Simulation summary

HSE06 gives the TiCrC (11-20) surface (R3m) (5.9 Å film) (remark: doubtful: it includes the strain energy of another functional's geometry) a surface energy of 2.92 J/m2.